[HSE06] Ca(N3)2·2H2O (space group P21/c): calculated band gap = 5.62 eV
[r²SCAN] Mg3Pd2In2 (space group R-3m): calculated band gap = 0.00 eV
[HSE06] C16H13BrOS (space group Cc): calculated band gap = 2.50 eV
[HSE06] CsRb2GdF6 (space group C2/m): calculated band gap = 7.64 eV
[HSE06] Ho2Si4CN6 (space group P2_1/c) (remark: 4f levels left out): calculated band gap = 4.42 eV
[HSE06] (O2)Bi2F6 (space group Cmce): calculated band gap = 3.86 eV
[HSE06] Y3In3USe8 (space group R-3m): calculated band gap = 1.12 eV
[HSE06] KPbFe2I8 (space group P1): calculated band gap = 1.77 eV
[HSE06] SrZr2F10 (space group C2/c): calculated band gap = 8.22 eV
[HSE06] C14H9BrN2 (space group P21): calculated band gap = 3.24 eV
[HSE06] Rb3PmHo2Se6 (space group C2/m) (remark: 4f levels left out): calculated band gap = 2.69 eV
[r²SCAN] La3MoC3 (space group Cmcm): calculated band gap = 0.00 eV
[HSE06] CaB2S4 (space group Cc): calculated band gap = 3.55 eV
[HSE06] Na6InCl8 (space group Fm-3m): calculated band gap = 0.87 eV
[r²SCAN] Sc2Hf3Co2 (space group C2/m): calculated band gap = 0.00 eV
[HSE06] K2HfBr5Cl (space group I4mm): calculated band gap = 4.21 eV
[HSE06] Ti2(PO4)2(SO4) (space group Cc): calculated band gap = 4.38 eV
[r2SCAN+U] Ca2ScMoO6 (space group C2/m): calculated band gap = 1.13 eV
[r2SCAN+rVV10] C4H4N6O2 (space group P2_1/c): calculated band gap = 1.39 eV
[HSE06] TlSr2SbO6 (space group P2_1/c): calculated band gap = 2.41 eV
[HSE06] RbGa3P6O20 (space group C222_1): calculated band gap = 6.85 eV
[HSE06] YbZnN (space group P4/nmm): calculated band gap = 0.00 eV
[HSE06] HfFeRuSi (space group F-43m): calculated band gap = 1.55 eV
[HSE06] RbTlNbBr6 (space group C2/c): calculated band gap = 1.34 eV
[HSE06] CaSi(PO4)2 (space group P-3): calculated band gap = 7.90 eV
[HSE06] UH2Br (space group R-3m): calculated band gap = 1.67 eV
[r²SCAN] CaCoRhGe2 (space group I-4m2): calculated band gap = 0.00 eV
[HSE06] Pt4Cu3Sb (space group I4/mmm): calculated band gap = 0.00 eV
[HSE06] EuMg2Sb2 (space group P-3m1): calculated band gap = 1.04 eV
[HSE06] C10H10Cl2N6O2Zn (space group P21/m): calculated band gap = 3.83 eV
[r2SCAN+U] Mn3V(PO4)6 (space group R3): calculated band gap = 0.00 eV
[HSE06] Ge5Se4S (space group C2/m): calculated band gap = 0.15 eV